DFT results

Task: estimate the PBEsol result for substitutional Zn on the Ga site (Zn_Ga) (site 1 of 2) in In2GaP3 (P3m1, trigonal) (1 in 6).
Answer: unit-cell parameter a 4.046 Å, lattice parameter c 19.86 Å, mean distance between the dopant and its 4 nearest neighbours 2.406 Å and per-atom volume change ΔV/V_0 -0.349 %

Q: What does WC give for AuCu3-type ScIn3 (Pm-3m)?
A: The theoretical band gap is 0.00 eV.

Task: estimate the PBE result for substitutional B on the C site (B_C) (site 1 of 3) in Nb3W3C5 (Cm, monoclinic) (6.67% B).
Answer: unit-cell parameter a 5.413 Å, length of lattice vector b 9.456 Å, lattice parameter c 5.391 Å, mean distance between the dopant and its 6 nearest neighbours 2.212 Å and per-atom volume change ΔV/V_0 0.412 %

Q: What does r2SCAN+D3(BJ) give for PbSnI6 (R3)?
A: The volume per atom is 42.3 Å3/atom.

Q: What does WC give for the Nb2AsP (100) surface (Imm2, orthorhombic) (10.2 Å film) (remark: doubtful: it includes the strain energy of another functional's geometry)?
A: The specific surface energy is 2.64 J/m^2.

Task: estimate the r2SCAN+D4 result for a freestanding sheet of InGa3Se4 (P2_1/m, monoclinic) (2 layers).
Answer: electron affinity χ 4.04 eV

Task: estimate the PBE result for BeSnP2 (I-42d, tetragonal).
Answer: electron effective mass 0.33 m_e

Q: What does BLYP give for the Al2NP (11-20) surface (P3m1, trigonal) (5.2 Å film)?
A: The electron affinity χ is 3.66 eV.